Computed values

stannite Cu2ZnGeS4 (I-42m), Ru substituting for Cu, 1 in 8
functional: GGA-PBEsol
remark: doubtful: the moment doesn't fit the electron count, so bands are partly filled on this k-mesh
net spin magnetization integrated over the cell: 2.066 μB
largest on-site spin moment: 0.990 μB

CrZnSF5 (P1), neutral O interstitial, 32-atom cell
functional: r2SCAN-L
net spin magnetization integrated over the cell: 12 μB
largest on-site spin moment: 2.773 μB

Nb<sub>2</sub>Ca<sub>2</sub>O<sub>7</sub> (Fd-3m), Cu dopant on a Nb site, 1 in 8
functional: r²SCAN
remark: doubtful: the moment doesn't fit the electron count, so bands are partly filled on this k-mesh
net spin magnetization integrated over the cell: 0.667 μB
largest on-site spin moment: 0.231 μB

bridgmanite (MgSiO<sub>3</sub>) (Pnma), As dopant on a Mg site, 1 in 8
functional: MVS
net spin magnetization integrated over the cell: 1.001 μB
largest on-site spin moment: 0.478 μB

CuZnF5 (C2/c), neutral F vacancy (site 1 of 3), 28-atom cell
functional: HLE16
remark: not the ground state
net spin magnetization integrated over the cell: 4.998 μB
largest on-site spin moment: 0.881 μB

MnNa<sub>2</sub>P<sub>2</sub>O<sub>7</sub> (P-1), Cd dopant on a Na site (5-fold site), 1 in 8
functional: GGA-PBEsol
remark: doubtful: two programs disagree under PBEsol
net spin magnetization integrated over the cell: 19 μB

AgV<sub>2</sub>O<sub>6</sub> (P-1), neutral Ag vacancy, 36-atom cell
functional: GGA-PBEsol
net spin magnetization integrated over the cell: 1 μB
largest on-site spin moment: 0.197 μB

L10 FeNi, Pb dopant on a Fe site, 1 in 16
functional: r²SCAN
remark: doubtful
net spin magnetization integrated over the cell: 53.2 μB